First-principles data

Within HSE06, Ni<sub>4</sub>TiGeO<sub>8</sub> in F-43m, No. 216 (remark: not the ground state) is found to have a net spin moment of 0.57 μ_B/atom.

Within SevenNet-l3i5 (machine-learned potential), W2As3 in C2/m is found to have a V/N of 17.8 Å3/atom.

A sheet of PbZnSe2 (+1.5% biaxial strain in its plane) was studied in LDA (remark: doubtful), where its ionisation energy equals 6.26 eV.

Within PBE, Mg<sub>2</sub>Cd<sub>2</sub>HgTe<sub>5</sub> in P3m1, No. 156 is found to have an E<sub>f</sub> of -0.56 eV atom⁻¹.

Within PW91, 21R-SiC is found to have a calculated E<sub>g</sub>^dir of 2.990 eV. In experiments on SiC (3C, F-43m), the smallest direct gap is 6.0 eV (298 K).

4H-Ge was studied in GFN1-xTB (tight binding), where its VRH shear modulus G equals 31.02 GPa, its Young's modulus E in the Hill approximation equals 81.04 GPa, its single-crystal elastic constant C11 equals 113.8 GPa, its single-crystal elastic constant C12 equals 53.29 GPa, its single-crystal elastic constant C13 equals 42.36 GPa and its single-crystal elastic constant C33 equals 123.9 GPa. In experiments on Ge (Fd-3m), the shear modulus is 54.5 GPa (isotropic aggregate from single-crystal elastic constants) and the Young's modulus is 131.6 GPa (isotropic aggregate from single-crystal elastic data).

Within SevenNet-0 (machine-learned potential), CdZnSiO4 in Imma is found to have a VRH shear modulus G of 58.93 GPa and a Young's modulus E in the Hill approximation of 155.9 GPa.

ZrMoN<sub>2</sub> in P-3m1, No. 164 was studied in PBE, where its V/N equals 11.1 Å3/atom.

Hf<sub>3</sub>VC<sub>2</sub>N<sub>2</sub> in P3m1, No. 156 was studied in PBE, where its calculated E<sub>gap</sub> equals 0.00 eV.

MnI<sub>2</sub> in C2/m, No. 12 (under uniaxial strain of +3.6% in the [010] direction) was studied in PBEsol, where its largest local spin magnetic moment μ<sub>spin</sub> equals 4.364 μ_B. As measured, unstrained MnI2 (trigonal, P-3m1) has an ordered moment of 4.6 μB (for Mn, 1.3 K).

Within LDA, NaTaSO<sub>2</sub> in P4/mmm, No. 123 (+2% equibiaxial strain in (110), other strain components zero) is found to have a calculated E<sub>gap</sub> of 1.19 eV.

Within HSE06@PBE, AlB<sub>7</sub>N<sub>8</sub> in P-6m2, No. 187 is found to have a calculated E<sub>g</sub>^dir of 4.207 eV.